With HSE06, we obtain for orthorhombic BaCr2O5 (Pmmn) ([001] axis strained by +4.5%, remaining dimensions unchanged) a mean nearest-neighbor separation of 1.857 Å, a smallest first-neighbour distance of oxygen of 1.667 Å and a d_max from O to its first coordination shell of 2.005 Å. With HSE06+D3, we obtain for orthorhombic CIF3 (Cmc2_1) ((010) biaxial strain, ε∥ = +1.5%, ε⊥ = 0) a mean nearest-neighbor separation of 1.495 Å, a smallest first-neighbour distance of carbon of 1.334 Å and a d_max from C to its first coordination shell of 1.335 Å. Calculations on orthorhombic Sc2IrAgAl4 (Amm2) ((010) biaxial strain, ε∥ = -1.5%, ε⊥ = 0) with r2SCAN yield a mean nearest-neighbor separation of 2.580 Å, a smallest first-neighbour distance of scandium of 2.715 Å and a d_max from Sc to its first coordination shell of 3.249 Å. Calculations on CoIrPt4Al8 (C2/m) (-2.4% biaxial strain in the (010) plane, other dimensions held) with r2SCAN yield a mean nearest-neighbor separation of 2.469 Å, a smallest first-neighbour distance of cobalt of 2.506 Å and a d_max from Co to its first coordination shell of 2.909 Å. Calculations on CsLiZnF6 (P-31c) (on the lattice of CsLiHgF6) with r2SCAN yield a mean nearest-neighbor separation of 2.059 Å and an average Zn-site bond length (6 nearest neighbors) of 1.915 Å. Calculations on tetragonal NaIn3P2Te2 (P-4m2) (using the AgIn3P2Te2 cell parameters) with PBEsol yield a mean nearest-neighbor separation of 2.620 Å and an average Na-site bond length (4 nearest neighbors) of 2.873 Å. Calculations on tetragonal Ta4NbMo5 (P4/mmm) ([100]–[001] shear strain: +0.75%) with r2SCAN yield a mean nearest-neighbor separation of 2.780 Å, a smallest first-neighbour distance of niobium of 2.779 Å and a d_max from Nb to its first coordination shell of 2.793 Å. With r2SCAN, we obtain for tetragonal ZrVCu2Ga4 (P4mm) ([100] axis strained by +3%, remaining dimensions unchanged) a mean nearest-neighbor separation of 2.613 Å, a smallest first-neighbour distance of vanadium of 2.629 Å and a d_max from V to its first coordination shell of 2.839 Å. With PBEsol, we obtain for monoclinic In2AlAs3 (Cm) (using the In2AlSb3 cell parameters) a mean nearest-neighbor separation of 2.712 Å and an average As-site bond length (8 nearest neighbors) of 3.148 Å. Calculations on PbTaNO2 (P4mm) (on the lattice of CaTaNO2) with HSE06 yield a mean nearest-neighbor separation of 2.053 Å and an average Pb-site bond length (8 nearest neighbors) of 2.700 Å. With r2SCAN, we obtain for tetragonal CaZrPb2O6 (P4mm) (using the CaTiPb2O6 cell parameters) a mean nearest-neighbor separation of 2.103 Å and a first-shell ⟨d⟩ at the Zr site of 1.920 Å. Calculations on orthorhombic Cr2B ([100] axis strained by +4.5%, remaining dimensions unchanged) with r2SCAN yield a mean nearest-neighbor separation of 2.173 Å, a smallest first-neighbour distance of boron of 2.127 Å and a d_max from B to its first coordination shell of 2.275 Å. With HSE06+D3, we obtain for monoclinic HfZr3S3Se5 (Cm) ([010]–[100] shear strain: +4.5%) a mean nearest-neighbor separation of 2.595 Å, a smallest first-neighbour distance of sulfur of 2.536 Å and a d_max from S to its first coordination shell of 2.573 Å. Calculations on triclinic C14H12O8S4 (P-1) ((001) biaxial strain, ε∥ = +2%, ε⊥ = 0) with HSE06+D3 yield a mean nearest-neighbor separation of 1.248 Å, a smallest first-neighbour distance of carbon of 1.087 Å and a d_max from C to its first coordination shell of 1.487 Å. Calculations on orthorhombic Zr2Ti2Zn (Cmmm) (using the Zr2Ti2Ag cell parameters) with r2SCAN yield a mean nearest-neighbor separation of 2.948 Å and an average Zn-site bond length (12 nearest neighbors) of 2.946 Å. Calculations on trigonal CsHgGaF6 (P312) ([11-20]–[1-100] shear strain: +3%) with HSE06 yield a mean nearest-neighbor separation of 2.076 Å, a smallest first-neighbour distance of cesium of 2.996 Å and a d_max from Cs to its first coordination shell of 3.049 Å.